Calculated properties

- Y₂ScTe₂ (space group P4/mbm), Ti_{Y}, 1 in 12: vdW-DF2 substitutional energy 1.52 eV